Calculated properties

compound	symmetry	system	method	remark	result
ordered Zr5Zn0.5Cd0.5Pb3	P-31m	-	DFT (PBEsol)	-	volume 21.6 Å³/atom
Cs6Na3Ir3O2Cl16	P1	short dopant–dopant distance	LC-ωPBE	-	theoretical widest gap near the Fermi level 7.703 eV; theoretical gap between filled and empty levels 7.703 eV; net spin moment of the cell 2 μB; largest spin moment on one atom 0.700 μB
Nb4Pt	C2/m	(100) face, slab thickness = 6.6 Å	SevenNet-0 (machine-learned potential)	-	surface energy 3.15 J/m2
HfVSnS6	Cm	2D sheet, layer number N = 1	N12	-	ionization energy 5.92 eV
Mg4GaSn	P4/mmm	-	r2SCAN+D3(BJ)-ATM	-	theoretical band gap 0.00 eV
La6BiO12	R-3	Cl substituting for O (Cl(O)) (next to 1 Bi), 1 of 24 replaced	SevenNet-l3i5 (machine-learned potential)	-	substitution energy 0.12 eV
Gd3ScCu16Ga4	P-43m	-	DFT (PBEsol)	-	density of states within about 0.4 eV of the Fermi level 0.236 states/eV per atom; spin polarisation near the Fermi level -2.93 %; largest spin moment on one atom 6.785 μB
Hf3Co3Ga	Cmcm	neutral Hf vacancy (V(Hf)) (6-fold site), vs. pure elements, 42 atoms/cell	vdW-DF2	doubtful: it includes the strain energy of another functional's geometry	defect formation energy 2.00 eV